the strontium nickel ruthenium oxide Sr2NiRuO6 (space group P4/mbm) was studied in DFT (r2SCAN), where its volume equals 11.6 Å³/atom.

Within DFT (r2SCAN), the yttrium silicide Y3Si2 (space group Cmmm) is found to have a bulk modulus of 73 GPa.